Simulation summary

Crystal  Space group  Case  Method  Result  lab value
Cs2Hg3Te4  P42/mcm  -  HSE06  computed least direct gap 0.87 eV  -
CsTl2VO4  Imm2  -  r2SCAN+rVV10  volume 21 Å³/atom  -
LuAuTe2  P-421m  -  r2SCAN+rVV10  volume 27 Å³/atom  -
cubic cesium tin triiodide  -  -  r2SCAN+rVV10  density 4.51 g/cm³; energy above competing phases 27 meV/atom; cohesive energy 2.76 eV/atom  -
Be2NaKF6  P21  -  r2SCAN  volume 14 Å³/atom  -
SnAu4K  Cmmm  without spin polarization  r2SCAN  formation energy -0.2 eV/atom  -
AlPO4  C2  -  r2SCAN  formation energy -2.8 eV/atom  AlPO4 (hexagonal, P3121): formation enthalpy -1734 kJ/mol (298.15 K)
LiB2N2  C2/m  -  r2SCAN  formation energy -1.1 eV/atom  -
Pt3La2Ge5  Cmc21  -  r2SCAN  formation energy -0.8 eV/atom  -
Co2LiSi  Fm-3m  -  a learned potential, on a structure that the potential relaxed and DFT didn't  volume by a learned potential, on a structure that it relaxed and DFT didn't 10.11 Å³ per atom; formation energy by a learned potential, on a structure that it relaxed and DFT didn't -0.379 eV per atom; energy above rivals by a learned potential, on a structure that it relaxed and DFT didn't -65 meV per atom  -
sodium hydroxide  P21/m  -  r2SCAN+rVV10  shear modulus 20 GPa; Young's modulus 51 GPa  -
lead tetrafluoride  I-42m  -  r2SCAN  density 7.84 g/cm³; cohesive energy 3.26 eV/atom  PbF4 (I4/mmm): density 6.7 g/cm³ (293 K), cohesive energy 3.02 eV per atom (heats of formation)